compound  symmetry  system  functional  remark  result
ZnS (zinc sulfide)  F4̄3m, no. 216  stretched along [111], otherwise unconstrained  r2SCAN  -  deformation energy ΔE at 13.8% strain in tension 126.3 meV per atom; deformation energy ΔE at 15% strain in tension 145.4 meV per atom; deformation energy ΔE at 17.5% strain in tension 180.6 meV per atom
AlN (aluminum nitride)  F4̄3m, no. 216  stretched along [100], otherwise unconstrained  r2SCAN  past the first instability in r2SCAN  deformation energy ΔE at 22.5% strain in tension 413.8 meV per atom; deformation energy ΔE at 25% strain in tension 513.9 meV per atom; deformation energy ΔE at 27.5% strain in tension 623.3 meV per atom; deformation energy ΔE at 30% strain in tension 741.4 meV per atom; deformation energy ΔE at 32.5% strain in tension 867.1 meV per atom; deformation energy ΔE at 35% strain in tension 999.6 meV per atom
Mo  Im-3m  ordered alloy with Be on 1 of 16 Mo sites, neutral Mo15Be cell of symmetry Pm-3m, in tension along [100], other stresses relaxed  r2SCAN  -  deformation energy ΔE at 1% strain in tension 1.7 meV per atom; deformation energy ΔE at 2.5% strain in tension 10.2 meV per atom; deformation energy ΔE at 5% strain in tension 38.3 meV per atom; deformation energy ΔE at 7.5% strain in tension 80.3 meV per atom; deformation energy ΔE at 10% strain in tension 132.7 meV per atom; deformation energy ΔE at 12.5% strain in tension 191.0 meV per atom
Co (cobalt)  P6₃/mmc, no. 194  sheared along [21̄1̄0] on (0001), cell otherwise free to relax  PBEsol  past the first instability in PBEsol  stored elastic energy under 12.2% shear deformation 47.4 meV per atom; stored elastic energy under 14% shear deformation 59.1 meV per atom; stored elastic energy under 14.9% shear deformation 65.1 meV per atom; stored elastic energy under 16.2% shear deformation 74.1 meV per atom; stored elastic energy under 17.5% shear deformation 83.0 meV per atom
Ru (ruthenium)  Fm3̄m, no. 225  biaxial tension, εxx = εyy, σzz = 0, z ⊥ (111)  r2SCAN  run without spin, though a magnetic state lies lower at the highest stress  E_strain at 0.8% biaxial strain 3.8 meV per atom; E_strain at 2% biaxial strain 23.5 meV per atom
Cu (copper)  Fm3̄m, no. 225  ordered alloy with Rh substituting for 1 of 16 Cu atoms, neutral Im-3m Cu₁₅Rh cell, [110] uniaxial tensile loading, all other stresses relaxed to zero  r2SCAN  -  deformation energy ΔE at 1% strain in tension 0.6 meV per atom; deformation energy ΔE at 2.5% strain in tension 3.2 meV per atom; deformation energy ΔE at 5% strain in tension 10.9 meV per atom; deformation energy ΔE at 6.2% strain in tension 15.6 meV per atom; deformation energy ΔE at 7.5% strain in tension 20.4 meV per atom; deformation energy ΔE at 8.8% strain in tension 25.2 meV per atom
W (tungsten)  Pm3̄n, no. 223  A15 phase, pure shear stress on the (011) plane in the [100] direction  r2SCAN  -  stored elastic energy under 21% shear deformation 225.0 meV per atom; stored elastic energy under 24.5% shear deformation 297.0 meV per atom; stored elastic energy under 25.8% shear deformation 325.1 meV per atom; stored elastic energy under 28% shear deformation 370.4 meV per atom; stored elastic energy under 31.5% shear deformation 441.5 meV per atom
GaN (gallium nitride)  F4̄3m, no. 216  sheared along [112̄] on (111), cell otherwise free to relax  r2SCAN  -  stored elastic energy under 42% shear deformation 318.9 meV per atom; stored elastic energy under 45.5% shear deformation 361.9 meV per atom; stored elastic energy under 49% shear deformation 404.4 meV per atom; stored elastic energy under 52.5% shear deformation 444.2 meV per atom